DFT results

When vanadium bromide (VBr₄) in P4̄2m, no. 111 is calculated with r2SCAN+U+rVV10, the distance between the nearest vanadium and bromine atoms is 2.29 angstrom.
We ran r2SCAN meta-GGA on the Ta-Zn-Al compound TaZnAl₂ in I4/mmm, no. 139 and found that its closest Al–Al contact distance is 2.69 angstrom and its distance between the nearest tantalum and zinc atoms is 2.69 angstrom.
When potassium neptunium oxide (KNp₄O₁₂) in C2/m, no. 12 is calculated with r2SCAN+U, the distance between the nearest neptunium and oxygen atoms is 1.87 angstrom and the distance between the nearest potassium and oxygen atoms is 2.89 angstrom.
When BaN₂H₆Se₂ in P1̄, no. 2 is calculated with r2SCAN+rVV10, the distance between the nearest nitrogen and hydrogen atoms is 1.02 angstrom, the closest Se–Se contact distance is 2.38 angstrom and the distance between the nearest barium and nitrogen atoms is 3.01 angstrom.
When CmVO₃ in Pnma, no. 62 is calculated with r2SCAN+U, the distance between the nearest vanadium and oxygen atoms is 1.99 angstrom and the nearest-neighbour distance d(Cm–O) is 2.33 angstrom.
When strontium calcium silver nitride (Sr₂CaAgN) in P4/mmm, no. 123 is calculated with r2SCAN+rVV10, the distance between the nearest calcium and nitrogen atoms is 2.40 angstrom, the distance between the nearest strontium and nitrogen atoms is 2.61 angstrom and the distance between the nearest strontium and silver atoms is 3.55 angstrom.
When rubidium sodium manganese chloride (Rb₃NaMn₂Cl₈) in P3̄m1, no. 164 is calculated with r2SCAN+U+rVV10, the distance between the nearest manganese and chlorine atoms is 2.30 angstrom, the distance between the nearest sodium and chlorine atoms is 2.69 angstrom and the distance between the nearest rubidium and chlorine atoms is 3.10 angstrom.
We ran r2SCAN meta-GGA on lanthanum ruthenium tin carbide (La₂Ru₂Sn₂C) in C2/m, no. 12 and found that its distance between the nearest ruthenium and carbon atoms is 1.86 angstrom, its distance between the nearest ruthenium and tin atoms is 2.65 angstrom and its distance between the nearest lanthanum and carbon atoms is 2.84 angstrom.
We ran r2SCAN meta-GGA on lutetium iridium germanide (Lu₄Ir₇Ge₆) in Im3̄m, no. 229 and found that its distance between the nearest iridium and germanium atoms is 2.57 angstrom and its distance between the nearest lutetium and iridium atoms is 2.92 angstrom.
When Li2BaP2O7 in C2/c is calculated with r2SCAN meta-GGA, the distance between the nearest phosphorus and oxygen atoms is 1.52 angstrom, the distance between the nearest lithium and oxygen atoms is 1.94 angstrom and the distance between the nearest barium and oxygen atoms is 2.69 angstrom.
We ran r2SCAN meta-GGA on samarium platinum boride (SmPt₃B) in P4mm, no. 99 and found that its distance between the nearest platinum and boron atoms is 2.08 angstrom and its distance between the nearest samarium and platinum atoms is 2.89 angstrom.
We ran r2SCAN meta-GGA on K₅AsO₄F₂ in Amm2, no. 38 and found that its distance between the nearest arsenic and oxygen atoms is 1.70 angstrom, its distance between the nearest potassium and fluorine atoms is 2.59 angstrom and its distance between the nearest potassium and oxygen atoms is 2.59 angstrom.
When the Ca-Cu-Al compound CaCu₂Al₉ in I4₁/amd, no. 141 is calculated with r2SCAN meta-GGA, the distance between the nearest copper and aluminum atoms is 2.57 angstrom and the distance between the nearest calcium and aluminum atoms is 3.32 angstrom.
When Sr2CaNpO6 in P21/c is calculated with r2SCAN meta-GGA, the distance between the nearest neptunium and oxygen atoms is 2.06 angstrom, the distance between the nearest calcium and oxygen atoms is 2.32 angstrom and the distance between the nearest strontium and oxygen atoms is 2.50 angstrom.
When the Ir-Be-Ga compound Ir₅BeGa₄ in P4/mmm, no. 123 is calculated with r2SCAN meta-GGA, the distance between the nearest iridium and beryllium atoms is 2.51 angstrom and the distance between the nearest iridium and gallium atoms is 2.56 angstrom.
We ran r2SCAN+U on Tb5Mn2O12 in C2/m and found that its distance between the nearest manganese and oxygen atoms is 1.87 angstrom and its distance between the nearest terbium and oxygen atoms is 2.29 angstrom.